Relaxed structures from a DFT study of octafluorocyclobutane adsorbed on bare InP(110)

They can include metastable forms and reference structures, such as a clean host or a free molecule. Learned potentials proposed many of the starting structures, and made any amorphous part.

A slab (C4F8In30P30), relaxed in r2SCAN+rVV10 with the first 24 atoms held:
72
Lattice="12.4857 0 0 0 11.7716 0 0 0 30" pbc="T T F"
P 2.082 1.655 5
P 6.243 1.657 5.001
P 10.404 1.655 5
P 2.081 7.543 5.002
P 6.243 7.545 5.001
P 10.405 7.543 5.002
In 0 0.414 5.651
In 4.163 0.413 5.651
In 8.323 0.413 5.651
In 0 6.3 5.651
In 4.162 6.301 5.651
In 8.323 6.301 5.651
In 2.083 2.927 7.23
In 6.243 2.928 7.231
In 10.403 2.927 7.23
In 2.08 8.813 7.234
In 6.243 8.815 7.232
In 10.406 8.813 7.234
P 0 4.403 7.308
P 4.162 4.407 7.311
P 8.323 4.407 7.311
P 0 10.293 7.313
P 4.161 10.292 7.313
P 8.325 10.292 7.313
In 0 0.006 9.394
In 4.162 0.005 9.393
In 8.324 0.005 9.394
P 2.083 1.504 9.388
P 6.242 1.503 9.388
P 10.405 1.505 9.382
In 0.003 5.902 9.381
In 4.163 5.899 9.391
In 8.321 5.905 9.383
P 2.083 7.401 9.395
P 6.241 7.402 9.394
P 10.406 7.398 9.395
P 0.011 4.399 11.446
P 8.314 4.399 11.446
In 2.088 2.921 11.545
In 6.237 2.92 11.545
In 10.406 2.94 11.523
P 4.163 4.408 11.469
P 4.162 10.292 11.478
P 8.329 10.3 11.482
P 12.481 10.301 11.481
In 2.075 8.82 11.556
In 6.248 8.82 11.556
In 10.405 8.813 11.559
In 4.163 0.417 13.137
In 8.335 0.432 13.137
In 12.479 0.433 13.137
In 0.016 6.275 13.117
In 4.161 6.303 13.13
In 8.306 6.274 13.116
P 2.084 1.663 13.785
P 6.243 1.662 13.786
P 10.407 1.702 13.755
P 2.076 7.538 13.785
P 6.246 7.538 13.784
P 10.403 7.482 13.757
F 11.773 10.23 15.128
F 9.077 10.245 15.161
C 9.651 9.936 16.339
C 11.227 9.915 16.319
F 9.101 8.834 16.836
F 11.765 8.793 16.782
F 11.825 0.447 16.858
F 9.159 0.497 16.851
C 9.682 11.145 17.348
C 11.255 11.112 17.341
F 11.791 10.793 18.52
F 9.141 10.868 18.535

A slab (C4F8In30P30), relaxed in r2SCAN+rVV10 with the first 24 atoms held:
72
Lattice="12.4857 0 0 0 11.7716 0 0 0 30" pbc="T T F"
P 2.082 1.655 5
P 6.243 1.657 5.001
P 10.404 1.655 5
P 2.081 7.543 5.002
P 6.243 7.545 5.001
P 10.405 7.543 5.002
In 0 0.414 5.651
In 4.163 0.413 5.651
In 8.323 0.413 5.651
In 0 6.3 5.651
In 4.162 6.301 5.651
In 8.323 6.301 5.651
In 2.083 2.927 7.23
In 6.243 2.928 7.231
In 10.403 2.927 7.23
In 2.08 8.813 7.234
In 6.243 8.815 7.232
In 10.406 8.813 7.234
P 0 4.403 7.308
P 4.162 4.407 7.311
P 8.323 4.407 7.311
P 0 10.293 7.313
P 4.161 10.292 7.313
P 8.325 10.292 7.313
In 0 0.006 9.393
In 4.162 0.006 9.393
In 8.323 0.005 9.395
P 2.08 1.504 9.388
P 6.243 1.504 9.383
P 10.405 1.503 9.388
In 0 5.895 9.388
In 4.159 5.905 9.384
In 8.326 5.905 9.384
P 2.078 7.4 9.395
P 6.243 7.4 9.394
P 10.407 7.4 9.395
P 4.152 4.399 11.447
P 8.333 4.398 11.446
In 2.075 2.92 11.546
In 6.242 2.938 11.525
In 10.411 2.92 11.545
P 0 4.406 11.468
P 0 10.292 11.477
P 4.166 10.3 11.479
P 8.319 10.298 11.483
In 2.087 8.819 11.556
In 6.242 8.813 11.56
In 10.4 8.819 11.556
In 0 0.417 13.137
In 4.17 0.429 13.138
In 8.315 0.431 13.138
In 0.001 6.301 13.129
In 4.147 6.275 13.117
In 8.342 6.273 13.116
P 2.08 1.662 13.785
P 6.242 1.699 13.757
P 10.406 1.662 13.785
P 2.085 7.537 13.784
P 6.246 7.482 13.757
P 10.402 7.537 13.784
F 4.786 10.187 15.09
F 7.477 10.282 15.214
C 5.305 9.9 16.301
C 6.879 9.939 16.37
F 4.704 0.443 16.766
F 4.77 8.778 16.769
F 7.433 8.837 16.86
F 7.363 0.488 16.961
C 5.231 11.11 17.305
C 6.801 11.131 17.398
F 4.621 10.822 18.455
F 7.268 10.819 18.608

A slab (C4F8In30P30), relaxed in r2SCAN+rVV10 with the first 24 atoms held:
72
Lattice="12.4857 0 0 0 11.7716 0 0 0 30" pbc="T T F"
P 2.082 1.655 5
P 6.243 1.657 5.001
P 10.404 1.655 5
P 2.081 7.543 5.002
P 6.243 7.545 5.001
P 10.405 7.543 5.002
In 0 0.414 5.651
In 4.163 0.413 5.651
In 8.323 0.413 5.651
In 0 6.3 5.651
In 4.162 6.301 5.651
In 8.323 6.301 5.651
In 2.083 2.927 7.23
In 6.243 2.928 7.231
In 10.403 2.927 7.23
In 2.08 8.813 7.234
In 6.243 8.815 7.232
In 10.406 8.813 7.234
P 0 4.403 7.308
P 4.162 4.407 7.311
P 8.323 4.407 7.311
P 0 10.293 7.313
P 4.161 10.292 7.313
P 8.325 10.292 7.313
In 0.002 0.009 9.393
In 4.163 0.009 9.391
In 8.325 0.007 9.392
P 2.082 1.508 9.387
P 6.245 1.506 9.39
P 10.405 1.506 9.39
In 4.166 5.901 9.386
In 8.325 5.897 9.392
In 12.484 5.898 9.383
P 2.081 7.395 9.391
P 6.246 7.399 9.392
P 10.405 7.398 9.393
In 2.084 2.941 11.534
In 6.251 2.923 11.548
In 10.402 2.922 11.549
P 4.173 4.403 11.456
P 8.326 4.409 11.472
P 12.48 4.402 11.455
P 0.006 10.296 11.474
P 4.16 10.295 11.47
P 8.326 10.291 11.474
In 2.083 8.811 11.552
In 6.242 8.817 11.552
In 10.411 8.817 11.553
In 0.01 0.421 13.133
In 4.16 0.42 13.127
In 8.327 0.414 13.135
In 4.174 6.287 13.121
In 8.326 6.305 13.132
In 12.479 6.286 13.12
P 2.086 1.685 13.76
P 6.245 1.656 13.783
P 10.409 1.656 13.784
P 2.083 7.507 13.764
P 6.242 7.543 13.785
P 10.411 7.542 13.785
F 0.795 10.348 15.248
F 3.495 10.334 15.187
C 1.386 10.66 16.418
C 2.961 10.655 16.382
F 3.514 0.007 16.83
F 0.864 0.015 16.898
F 3.521 8.344 16.95
F 0.845 8.349 17.004
C 2.981 9.469 17.417
C 1.406 9.471 17.45
F 0.898 9.8 18.64
F 3.54 9.8 18.584

A slab (C4F8In30P30), relaxed in r2SCAN+rVV10 with the first 24 atoms held:
72
Lattice="12.4857 0 0 0 11.7716 0 0 0 30" pbc="T T F"
P 2.082 1.655 5
P 6.243 1.657 5.001
P 10.404 1.655 5
P 2.081 7.543 5.002
P 6.243 7.545 5.001
P 10.405 7.543 5.002
In 0 0.414 5.651
In 4.163 0.413 5.651
In 8.323 0.413 5.651
In 0 6.3 5.651
In 4.162 6.301 5.651
In 8.323 6.301 5.651
In 2.083 2.927 7.23
In 6.243 2.928 7.231
In 10.403 2.927 7.23
In 2.08 8.813 7.234
In 6.243 8.815 7.232
In 10.406 8.813 7.234
P 0 4.403 7.308
P 4.162 4.407 7.311
P 8.323 4.407 7.311
P 0 10.293 7.313
P 4.161 10.292 7.313
P 8.325 10.292 7.313
In 0.001 0.009 9.392
In 4.162 0.009 9.392
In 8.324 0.007 9.392
P 2.082 1.508 9.387
P 6.244 1.506 9.39
P 10.403 1.506 9.389
In 4.165 5.901 9.386
In 8.324 5.896 9.392
In 12.483 5.898 9.383
P 2.08 7.394 9.391
P 6.245 7.399 9.392
P 10.404 7.397 9.393
In 2.082 2.94 11.534
In 6.249 2.922 11.549
In 10.4 2.922 11.549
P 4.171 4.402 11.456
P 8.324 4.408 11.472
P 12.478 4.402 11.454
P 0.004 10.295 11.473
P 4.159 10.294 11.471
P 8.324 10.291 11.474
In 2.081 8.811 11.552
In 6.24 8.817 11.552
In 10.409 8.817 11.553
In 0.007 0.421 13.131
In 4.157 0.42 13.129
In 8.325 0.414 13.135
In 4.172 6.286 13.121
In 8.324 6.305 13.132
In 12.476 6.285 13.12
P 2.082 1.685 13.76
P 6.243 1.656 13.783
P 10.406 1.656 13.784
P 2.081 7.506 13.763
P 6.24 7.542 13.785
P 10.409 7.542 13.785
F 0.749 10.339 15.223
F 3.449 10.333 15.2
C 2.898 10.649 16.388
C 1.322 10.652 16.401
F 3.441 0.001 16.849
F 0.791 0.006 16.873
F 0.773 8.341 16.98
F 3.449 8.337 16.958
C 1.329 9.462 17.433
C 2.904 9.46 17.42
F 0.806 9.792 18.617
F 3.448 9.788 18.595
